Computed values

Task: estimate the DLPNO-CCSD(T)/CBS//B3LYP-D4 plus ωB97M-V/SMD solvation with no outer waters and a literature proton hydration energy result for the aqueous equilibrium [BiF2(H2O)5]⁺ ⇌ [BiF2(OH)(H2O)2] + 2 H2O + H⁺ (remark: the same calculation in ωB97M-V/SMD missed its lab check; the method's mean absolute error on like measurements is 4.4 log units).
Answer: pKa (25 °C) -0.9

Task: estimate the r²SCAN+rVV10 result for a free-standing (100) film of 6 cation layers cut from non-polar orthorhombic (Pbcn) HfO2 (indexed on a 4.9 × 5.7 × 5.2 Å cell, with 2 H2O taken up on each face per 30 Å² cell) (remark: not checked against measurements).
Answer: interlayer separation Δz between cation planes 1 and 2 (plane 1 at the surface, two-face average) 2.460 Å, interlayer separation Δz between cation planes 2 and 3 (plane 1 at the surface, two-face average) 2.449 Å and interlayer separation Δz between cation planes 3 and 4 (plane 1 at the surface, two-face average) 2.451 Å

Q: What does HSE06 at r²SCAN's lattice give for a C interstitial neighboring a substitutional vanadium impurity at the Si site in 4H-silicon carbide (4H, q = -1, point group C3v)?
A: The C-C bond distance at the defect site is 1.383 Å.

Q: What does scalar-relativistic ωB97M-V give for an isolated pair of neutral Li and Cu atoms (lowest electronic state found, relative to the separate atoms) (remark: not checked against measurements)?
A: The E_int at R = 0.7 Å is 64.16 eV, the E_int at R = 0.8 Å is 37.77 eV, the E_int at R = 0.9 Å is 22.62 eV, the E_int at R = 1 Å is 13.82 eV, the E_int at R = 1.1 Å is 8.556 eV and the E_int at R = 1.2 Å is 5.258 eV.

Q: What does scalar-relativistic MP2 give for the beryllium–gold neutral-atom pair in isolation (most stable electronic state found, E = 0 for the dissociated atoms) (remark: not checked against measurements)?
A: The E_int at R = 0.45 Å is 703.6 eV, the E_int at R = 0.5 Å is 517.1 eV, the E_int at R = 0.6 Å is 296.6 eV, the E_int at R = 0.7 Å is 179.0 eV, the E_int at R = 0.8 Å is 110.0 eV and the E_int at R = 0.9 Å is 66.96 eV.

Task: estimate the transition-state theory with Eckart tunneling on PW6B95-D3(BJ)//ωB97X-D3(BJ) result for the gas-phase protolysis MoO2Cl2 + (CH3)2NNH2 → MoO2(CH3N(CH3)NH)Cl + HCl (remark: the same calculation in ωB97M-V missed its lab check on rates).
Answer: log10(k∞/cm³ molecule⁻¹ s⁻¹) at 100 °C -18.0, log10(k∞/cm³ molecule⁻¹ s⁻¹) at 200 °C -17.5, log10(k∞/cm³ molecule⁻¹ s⁻¹) at 300 °C -17.1 and log10(k∞/cm³ molecule⁻¹ s⁻¹) at 400 °C -16.8

Q: What does r²SCAN molecular dynamics give for the recoil ejection of F from the surface of fluorinated α-Al2O3(0001), with 5.1 terminal F and 5.1 bridging F per nm² (F recoil perpendicular to and away from the surface, outermost site, 1 F–Al surface bond, cell area 1.37 nm², 0 K) (remark: not checked against measurements)?
A: The threshold recoil energy is 8.01 eV and the ratio of the threshold recoil energy Tth to the fixed-atom removal energy E_rem is 1.15.

Task: estimate the r²SCAN with semicore states result for an O atom (bonded to 1 In, 1 Ga and 1 Zn at 1.84 to 2.11 Å) in amorphous In-Ga-Zn oxide (In:Ga:Zn = 3:2:1) (defect-free, quenched sample 1) (remark: such values missed their lab check; a learned potential made the glass).
Answer: C_Q(¹⁷O) 4.29 MHz